decomposition of surface-bound cyclo[CH(SiH<sub>2</sub>)CHCHCHCH] to surface cyclopentadienyl and surface SiH<sub>2</sub> on CoSi<sub>2</sub>(110) terminated by both Co and Si / rev-vdW-DF2 (remark: not checked against measurements) / surface reaction energy ΔE, each adsorbate in its own cell -0.01 eV
amorphous hydrogenated silicon carbonitride (a-SiCN:H) containing 21 at.% hydrogen (Si<sub>46</sub>N<sub>32</sub>C<sub>26</sub>H<sub>28</sub> model), reaction Si-H + HCl → Si-Cl + H2 of one molecule with one Si-H bond, lowest located in a site search for this bond type / PBE0-D3(BJ) on r²SCAN+rVV10 geometries (remark: the same calculation in r2SCAN+rVV10 missed its lab check on reaction energies; the glass is a bond-switching model; this glass's gap and easiest reactions may be those of defects) / reaction energy E<sub>rxn</sub> (w.r.t. the isolated molecule and bare glass, by-product outgassed, negative if downhill) -1.18 eV